Computed values

RhCa5 (#62) by r²SCAN+rVV10 => energy of formation -0.2 eV per atom
Al16Ir7Ti6 (#225) by r²SCAN => energy of formation -0.8 eV per atom
(110)-oriented Zr5Te4 surface (#87) by r²SCAN => adsorption energy of whole H2 in r2SCAN -0.24 eV
Sr2CaMoO6 (P21/c) by an optimally tuned hybrid (PBE-based, with a spin-orbit correction) => calculated excess of the least direct gap over the band gap, by the optimally tuned hybrid 0.04 eV
AlZn2CuSe4 (#121), pair: Cu Zn by a learned potential, in random cells that it relaxed and DFT didn't => ordering energy by a learned potential, in cells that it relaxed and DFT didn't 22 meV per atom
(10-13)-oriented Bi2Se surface (#164) by r²SCAN+rVV10 => work function 4.2 eV
BiYCaSrO6 (#2) by r²SCAN => electronic permittivity by r2SCAN 4.17
Au5Sc4Ca (#123) by r²SCAN => calculated band gap 0.0 eV